Simulation summary

compound  symmetry  system  theory  remark  ionization potential [eV]
WMoO$_6$  Pm  nanosheet, layer count 1  HSE06 hybrid DFT  doubtful  9.25
NaTl$_2$AlF$_6$(110) surface  Fm-3m  11.7 Å thin film  DFT-LDA  -  7.06
Si2GeSn  Fmm2  (010) surface, 19.4 Å film, hydrogen-capped  r2SCAN meta-GGA  -  4.28
K$_3$In$_2$Br$_5$(110) surface  I4/mmm  6.5 Å thin film  HSEsol  -  5.33
TlSe-type InGaTe$_2$(100) surface  I4/mcm  16.5 Å thin film  r2SCAN meta-GGA  -  5.17
SrIrCoO6  P312  (11-20) surface, 5.1 Å film  r2SCAN meta-GGA  doubtful  6.09
PbSnSe2  Cmmm  (001) surface, 15.1 Å film  r2SCAN meta-GGA  -  4.15
In2Al2AsSb3  P1  (010) surface, 8.8 Å film  GGA-PBEsol  -  4.79
ZrRhAs  F-43m  (110) surface, 10.7 Å film  HLE17  -  4.44
LiCl  F-43m  (110) surface, 7.7 Å film  GGA-PBEsol  -  7.60
YScInN$_3$(100) surface  P4/nmm  8.3 Å thin film  HSE06 hybrid DFT  -  3.90
Hf3TiSe8  P2/m  sheet, 1 layer  HSEsol  doubtful: this k-mesh is coarse for a metal  5.91
AgInS$_2$(100) surface  Pmn2$_1$  10.3 Å thin film  GGA-PBEsol  -  5.54
SbSeCl  P63mc  sheet, 1 layer  r2SCAN+D3(BJ)  doubtful  6.85
In$_4$AlP$_3$Sb$_2$(100) surface  I-4m2  6.4 Å thin film  BEEF-vdW  -  4.88
La2ZnVO6  R-3  (11-20) surface, 5.6 Å film  HSE12  doubtful: this k-mesh is coarse for a metal  5.83
SrAg2Te2  I4/mmm  (100) surface, 8.4 Å film  rSCAN  -  4.25
BeZnTe$_2$(010) surface  Pmc2$_1$  21.4 Å thin film  r2SCAN meta-GGA  -  5.29
LuOBr  -  sheet  r2SCAN meta-GGA  -  7.46
(110) Pb3SSeTe surface  P21/m, No. 11  7.7 Å thick film  WC  -  4.64
CaY$_2$Se$_4$(110) surface  Imma  8.7 Å thin film  r2SCAN+rVV10  -  5.40
RbVBr$_3$  -  (10-10) slab, approx. thickness 13 Å, Na instead of the outermost Rb  GGA-PBEsol  -  3.26
CdZnS$_2$(110) surface  I-42d  7.9 Å thin film  rMS-RPBEl  -  5.96
Ba$_2$AuSb  -  (110) slab, ≈12-Å-thick layer with the outermost Sb substituted by P, indices in the ordered crystal's lattice basis  HSE06 hybrid DFT  -  3.02